Simulation summary

optB88-vdW//r2SCAN+rVV10 run on methyl-terminated amorphous SiO2 with residual OH (2.8 Si-CH3 and 1.4 OH per nm²), a model of SiOCH, reaction C3H9Si* + H2 → C3H10Si + H* at a full inhibitor layer of (diethylamino)trimethylsilane (bound by SiMe3(NEt2) + H* → SiC3H9* + C4H11N; 0.7 per nm²), 1.45 nm² surface unit cell (remark: r2SCAN+rVV10 missed its lab check on layers' densities and losses; one patch of a glass that a learned potential made; the slab may have a lower form) finished: activation barrier (from the adsorbed state) = 2.64 eV, transition-state energy (relative to the separated reactants) = 2.52 eV, reaction energy (from the separated reactants to the adsorbed products) = 0.87 eV, reaction energy (from the separated reactants to the separated products) = 1.49 eV, desorption energy of the gaseous product = 0.62 eV